Simulation summary

The neutral point defect F_i in Ga4P3N [P-43m, No. 215] (32-atom cell, from the pure elements) was studied in PBE, where its formation enthalpy equals -1.22 eV. A neutral Sn-on-Ge antisite (site 1 of 6) in SnSi2Ge3 [P3m1] (48-atom cell, from the pure elements) was studied in r2SCAN, where its formation enthalpy equals 0.24 eV. Within WC, a neutral Ti-on-Ru antisite in TiRuO4 [P-421m] (24-atom cell, from the pure elements) (remark: doubtful: it includes the strain energy of another functional's geometry) is found to have a formation enthalpy of -6.02 eV. A neutral Cr vacancy in CrF3 [R-3c] (32-atom cell, F-rich) was studied in PBE (remark: doubtful), where its formation enthalpy equals -3.82 eV. The neutral point defect Si_i in Si3GeSn2 [Imm2, No. 44] (30-atom cell, from the pure elements) was studied in r²SCAN+rVV10 (remark: doubtful: it includes the strain energy of another functional's geometry), where its formation enthalpy equals 2.41 eV. The neutral point defect V_Nb in NbGe2 [P3212, No. 153] (27-atom cell, Nb-rich) was studied in WC (remark: doubtful: it includes the strain energy of another functional's geometry), where its formation enthalpy equals 2.76 eV. The neutral point defect V_As in In2AsSb [P3m1, No. 156] (36-atom cell, from the pure elements) was studied in PBE, where its formation enthalpy equals 2.03 eV. Within MACE-MPA-0 (machine-learned potential), the neutral point defect V_O in LuRbO2 [R-3m, No. 166] (28-atom cell, from the pure elements) is found to have a formation enthalpy of 6.15 eV.